a-In–Ga–Zn–O with cation ratio In:Ga:Zn = 3:1:1, O atom (bonded to 1 In and 2 Ga; 2.23 Å from the defect) at an O vacancy (charge +2; the missing O was bonded to 3 In and 1 Ga; nearest metals Ga at 2.1 Å, In at 2.5 Å, In at 2.5 Å, In at 2.7 Å and In at 3.3 Å) / HSE06 on r²SCAN geometries (remark: such values missed their lab check; a learned potential made the glass) / electric quadrupole coupling constant C_Q of the O-17 nucleus: 6.19 MHz
a-In–Ga–Zn–O with cation ratio In:Ga:Zn = 2:1:1, O atom (bonded to 1 In, 2 Ga and 1 Zn; 2.65 Å from the defect) at interstitial H (charge -1; as H on metal; nearest metals Zn at 1.6 Å, In at 2.1 Å, Ga at 2.7 Å, Zn at 2.8 Å and In at 3.2 Å) / LAK on r²SCAN geometries (remark: such values missed their lab check; a learned potential made the glass; usually not the lowest form at this charge; the sign means little, as η is near 1) / electric quadrupole coupling constant C_Q of the O-17 nucleus: -3.15 MHz
amorphous-phase InGaZnO$_{4}$, O atom (bonded to 2 In, 1 Ga and 1 Zn; to 2 In and 1 Zn without the defect; 2.42 Å from the defect) at an O vacancy (charge +2; the missing O was bonded to 1 In, 1 Ga and 2 Zn; nearest metals Ga at 2.0 Å, Zn at 2.1 Å, Zn at 2.2 Å, In at 2.4 Å and Ga at 3.5 Å) / HSE06 on r²SCAN geometries (remark: such values missed their lab check; a learned potential made the glass) / electric quadrupole coupling constant C_Q of the O-17 nucleus: 2.83 MHz
amorphous ternary oxide containing indium and gallium in a mole ratio of 1 to 2, O atom (bonded to 2 In and 1 Ga; 3.94 Å from the defect) at interstitial H (charge +1; as a hydroxyl; nearest metals Ga at 2.4 Å, In at 2.5 Å, Ga at 2.6 Å, In at 2.7 Å and Ga at 2.8 Å) / HSE06 on r²SCAN geometries (remark: such values missed their lab check; a learned potential made the glass) / electric quadrupole coupling constant C_Q of the O-17 nucleus: 5.88 MHz
amorphous In-Ga-Zn oxide (In:Ga:Zn = 3:1:2), O atom (bonded to 1 In, 1 Ga and 1 Zn; 2.93 Å from the defect) at an O vacancy (charge 0; the missing O was bonded to 1 In and 3 Zn; nearest metals In at 1.7 Å, Zn at 2.0 Å, Zn at 2.3 Å, Zn at 2.5 Å and Zn at 3.4 Å) / HSE06 on r²SCAN geometries (remark: such values missed their lab check; a learned potential made the glass; it may ionize in a larger cell) / electric quadrupole coupling constant C_Q of the O-17 nucleus: 5.80 MHz
amorphous-phase Ga$_{2}$O$_{3}$, O atom (bonded to 3 Ga; 3.20 Å from the defect) at an O vacancy (charge 0; the missing O was bonded to 2 Ga; nearest metals Ga at 1.3 Å, Ga at 1.6 Å, Ga at 3.0 Å, Ga at 3.5 Å and Ga at 3.7 Å) / LAK on r²SCAN geometries (remark: such values missed their lab check; a learned potential made the glass; includes a lasting rearrangement of the glass) / electric quadrupole coupling constant C_Q of the O-17 nucleus: 5.15 MHz
amorphous ternary oxide containing indium and gallium in a mole ratio of 1 to 1, O atom (bonded to 3 In and 1 Ga at 1.93 to 2.55 Å), pristine, quenched model 1 / r²SCAN (remark: such values missed their lab check; a learned potential made the glass) / electric quadrupole coupling constant C_Q of the O-17 nucleus: 2.65 MHz / EFG asymmetry parameter η: 0.71
a-In–Ga–Zn–O with cation ratio In:Ga:Zn = 2:2:1, O atom (bonded to 2 In, 1 Ga and 1 Zn; 3.52 Å from the defect) at interstitial H (charge -1; as a hydroxyl; nearest metals In at 2.6 Å, In at 2.6 Å, In at 2.7 Å, Ga at 2.8 Å and In at 2.8 Å) / HSE06 on r²SCAN geometries (remark: such values missed their lab check; a learned potential made the glass; it may ionize in a larger cell; metals trap two of the electrons, and in HSE06 such forms are almost never as stable as charge +1) / electric quadrupole coupling constant C_Q of the O-17 nucleus: 3.89 MHz